DFT results

Q: What does HSE06 hybrid DFT give for a complex of Ga-site Mg and Ga-site Zn in wurtzite GaN in P6₃mc, #186 (charge 0, spin 1, about Cs symmetry, nucleus: Zn with 4 N at 1.97 to 2.08 Å, part of the defect, 2.08 Å from the atom with the most spin) (remark: probably depends on the cell's size; the isotropic part lacks core polarization)?
A: The ⁶⁷Zn Fermi contact parameter a is -33.5 MHz and the Zn-67 anisotropic HFCC A_dip (A∥ = A_iso + 2A_dip) is 2.63 MHz.

Task: estimate the PBEsol on HSE06 geometries result for Ga on In's site next to Zn on In's site in bixbyite In2O3 in Ia-3 (charge 0, spin 1/2, on the In site with 6 O at a mean 2.18 Å and the In site with 6 O at a mean 2.19 Å, about C1 symmetry, nucleus: Zn with 5 O at 2.00 to 2.30 Å, part of the defect, 2.66 Å from the atom with the most spin) (remark: a lower, rearranged state exists; the isotropic part lacks core polarization).
Answer: ⁶⁷Zn Fermi contact parameter a -13.3 MHz and Zn-67 anisotropic HFCC A_dip (A∥ = A_iso + 2A_dip) 3.07 MHz

Task: estimate the DD-PBE0 on HSE06 geometries result for a complex of O-site S and a Zn vacancy in zincite (ZnO) (charge +1, spin 1/2, about C1 symmetry, nucleus: Zn with 3 O at 1.92 to 1.93 Å and 1 S at 2.69 Å, 2.69 Å from the atom with the most spin) (remark: the isotropic part lacks core polarization).
Answer: ⁶⁷Zn Fermi contact parameter a 6.87 MHz and Zn-67 anisotropic HFCC A_dip (A∥ = A_iso + 2A_dip) 4.13 MHz

Task: estimate the r²SCAN on HSE06 geometries result for a complex of Ga-site Sn and a Zn-on-Ga antisite in monoclinic InGaZnO₄ in P2/m, #10 (Ga and Zn ordered in rows, charge +1, spin 1/2, about C1 symmetry, nucleus: Zn with 4 O at 1.95 to 2.11 Å, part of the defect, 2.11 Å from the atom with the most spin) (remark: the isotropic part lacks core polarization).
Answer: ⁶⁷Zn Fermi contact parameter a -10.6 MHz and Zn-67 anisotropic HFCC A_dip (A∥ = A_iso + 2A_dip) -0.70 MHz